[r2SCAN+rVV10] amorphous HfSiO₄ network, reaction Si-O + NH3 → Si-NH2 + H-O of one molecule with one Si-O bond, at the top of the reaction barrier for one typical bond of 1.59 Å, first shell of 4 O around the attacked Si and 1 Si + 1 Hf around the departing O, whose bond angle is 157° (remark: a learned potential made the glass; the attacked bond doesn't fully break; a higher saddle may lie on the way): imaginary wavenumber with the rest of the glass held still = 433 cm-1, distance from the attacked Si to the leaving O = 1.72 Å, distance from the attacked Si to the molecule's N = 1.95 Å, distance from the molecule's N to the transferred H = 1.51 Å, distance from the leaving O to the transferred H = 1.09 Å
[r2SCAN+rVV10] amorphous GeSe, reaction Ge-Se + H2O → Ge-OH + H-Se of one molecule with one Ge-Se bond, at one 2.4 Å bond picked for a low product, with the attacked Ge bonded to 4 Se, and the leaving Se to 2 Ge at an angle of 94° to the bond, at the transition state (remark: a learned potential made the glass; a higher saddle may lie on the way): imaginary wavenumber with the rest of the glass held still = 79 cm-1, distance from the attacked Ge to the leaving Se = 3.23 Å, distance from the attacked Ge to the molecule's O = 2.03 Å, distance from the molecule's O to the transferred H = 1.03 Å, distance from the leaving Se to the transferred H = 2.08 Å